Al2LaO12Sc5 in Cm by mBJ -> hole effective mass (harmonic mean over directions) 2.748 m_e
FeOCl-type BrNZr, -1.6% biaxial strain in the (001) plane by PBE+D3(BJ) -> hole effective mass (harmonic mean over directions) 0.772 m_e, strain energy per atom 6.901 meV atom⁻¹, average in-plane normal stress (+ tensile, − compressive) -3.195 GPa